r²SCAN+U run on VOF [Pnma] finished: Curie temperature = 63 K, mean field temperature = 87 K, Curie Weiss temperature = 87 K, magnon bandwidth = 44 meV, spin wave stiffness = 37 meV Å², exchange stiffness = 1.0 pJ/m; vs measured: VOF (rutile, P42/mnm): Curie-Weiss temperature -10 K
r²SCAN+rVV10 run on Cs₅TcO₄F₂ [Amm2] finished: electrons per atom (filled shells, Cs 5p) = 5.9, band centre from the valence band top (filled shells, Cs 5p) = -9.77 eV, electrons per atom (filled shells, Tc 4d) = 4.7, band centre from the valence band top (filled shells, Tc 4d) = -5.01 eV, electrons per atom (filled shells, O 2p) = 5.0, band centre from the valence band top (filled shells, O 2p) = -4.33 eV
r²SCAN+rVV10 run on KAcSiS₄ [P2₁/m] finished: energy of formation = -1.7 eV/atom
r2SCAN meta-GGA run on ZnInAl [Pm] finished: states at the Fermi level per eV per atom of its element (Zn 3d) = 0.010, states at the Fermi level per eV per atom of its element (In 5s) = 0.12, states at the Fermi level per eV per atom of its element (In 5p) = 0.31, states at the Fermi level per eV per atom of its element (Al 3p) = 0.22